Formula, Symmetry, Functional, Remark, Effective mass of electrons [m_0]
Sc2In2AlN5, R-3m, revTPSS, -, 0.45
Be3PbTeSSe2, "Cm, monoclinic", MS2, -, 0.50
B7NAs6, "I-4m2, tetragonal", GGA-PBEsol, doubtful: the gap is so narrow that the bands may be inverted, 0.29
Bi2OSe2, Cmc21, r2SCAN+D3(BJ)-ATM, -, 0.32